{"formula": "K2PbHgBr6", "sg": "R3", "xc": "r2SCAN+SOC", "band gap E_g including spin-orbit coupling (r2SCAN) [eV]": 1.58}
{"formula": "Sc4NiRh2Pt", "sg": "R-3m", "xc": "r2SCAN meta-GGA", "average Bader charge of Sc [e]": 1.58, "average Bader charge of Ni [e]": -1.15, "average Bader charge of Rh [e]": -1.65, "average Bader charge of Pt [e]": -1.88}